With r²SCAN, we obtain for vacancy-trapped chlorine in rhodium in Fm-3m (equilibrium vacancies, 1 bar HCl + 1 bar H<sub>2</sub>, compound formation excluded) (remark: not checked against measurements) a log₁₀ c<sub>eq</sub> (dissolved Cl atoms per host atom, T = 100 °C) of -53.2, a log₁₀ c<sub>eq</sub> (dissolved Cl atoms per host atom, T = 400 °C) of -31.0 and a log₁₀ c<sub>eq</sub> (dissolved Cl atoms per host atom, T = 800 °C) of -20.6.